Calculated properties

formula  system  method  remark  minimum energy thermochemically required for the reaction at 0 K [eV]
gas-phase electron-impact dissociative ionization CF₃CH₂CHF₂ + e⁻ → CHF₂CH₂⁺ (rearranged) + CF₃ + 2e⁻  parent molecule: 1,1,1,3,3-pentafluoropropane  B2GP-PLYP-D3(BJ)//ωB97X-D3(BJ)  this method's mean absolute error is over its lab check's limit  11.71
the gas-phase ion-pair formation e⁻ + InMeEt → InEt⁺ + CH3⁻ + e⁻  -  PBE0-D3(BJ)//ωB97X-D3(BJ)  not checked against measurements  8.07
gas-phase dissociative ionization e⁻ + Me2S2 → CH3SS⁺ + CH3 + 2 e⁻  parent molecule: dimethyl disulfide  ωB97M-V//ωB97X-D3(BJ)  not checked against measurements  11.10
the gas-phase ion-pair formation e⁻ + SiH3(StBu) → SiH2(StBu)⁺ + H⁻ + e⁻  -  PBE0-D3(BJ)//ωB97X-D3(BJ)  not checked against measurements  9.72
polar dissociation of an isolated SiCl₂I₂ molecule to SiClI₂⁺ and Cl⁻ by electron impact  -  B2GP-PLYP-D3(BJ)//ωB97X-D3(BJ)  not checked against measurements  8.17
gas-phase dissociative electron attachment e⁻ + IrCp(C2H4) → Ir(C2H4) + Cp⁻  -  ωB97M-V//ωB97X-D3(BJ)  not checked against measurements  2.06
gas-phase dissociative ionization e⁻ + HfEt(NMe2) → HfEt + NMe2⁺ + 2 e⁻  -  CCSD(T)//ωB97X-D3(BJ)  not checked against measurements; the spin-orbit correction may lower a closed shell slightly too much; a ground state's spin is unsure; the ion is taken intact, though it has a lower isomer  13.07
gas-phase ion-pair formation e⁻ + SiH2(iBu) → SiH(iBu)⁺ + H⁻ + e⁻  -  ωB97M-V//ωB97X-D3(BJ)  not checked against measurements  9.78
gas-phase dissociative electron attachment e⁻ + WF6(SMe2) → WF5(SMe2) + F⁻  -  ωB97M-V//ωB97X-D3(BJ)  not checked against measurements  0.45
gas-phase ion-pair formation e⁻ + MoCp(OMe) → Mo(OMe)⁺ + Cp⁻ + e⁻  -  r2SCAN-D4//ωB97X-D3(BJ)  not checked against measurements  9.36
appearance of O⁺ from gaseous MoOCl₂ under electron impact (co-products: MoCl₂ + 2 e⁻)  -  CCSD(T)//ωB97X-D3(BJ)  not checked against measurements; some of this molecule's thresholds have a large triples correction  20.30
electron-induced cleavage of a free ZrF₄(OH₂) molecule into neutral ZrF₄, the H₂O⁺ fragment ion and 2 outgoing electrons  -  r2SCAN-D4//ωB97X-D3(BJ)  not checked against measurements  13.05
gas-phase dissociative ionization e⁻ + AlMe(NMe3) → AlMe + NMe3⁺ + 2 e⁻  -  r2SCAN-D4//ωB97X-D3(BJ)  not checked against measurements  8.07
the gas-phase dissociative ionization e⁻ + Zr(iPr)(OMe)3 → Zr(iPr)(OMe)2 + OCH3⁺ (rearranged) + 2 e⁻  -  r2SCAN-D4//ωB97X-D3(BJ)  not checked against measurements  12.23
gas-phase dissociative ionization e⁻ + AlBr3(NHMe2) → AlBr2(NHMe2)⁺ + Br + 2 e⁻  -  B2GP-PLYP-D3(BJ)//ωB97X-D3(BJ)  not checked against measurements  10.37
the gas-phase dissociative electron attachment e⁻ + RuFCl2 → RuFCl + Cl⁻  -  PBE0-D3(BJ)//ωB97X-D3(BJ)  not checked against measurements  -1.06